Simulation summary

Task: estimate the PET-OMAD-S (machine-learned potential) result for TeSMo2O12 (I4mm).
Answer: lowest Γ-point phonon frequency excluding acoustic modes (imaginary reported as negative) -108.0 cm^-1